Computed values

compound, symmetry, theory, remark, AgAlSiTe4–AgAlSiSe4 mixing energy (I-4 endmembers as reference) [meV per atom]
AlAgSiTe2Se2, C2, r2SCAN+D3(BJ), doubtful: it includes the strain energy of another functional's geometry, 12.79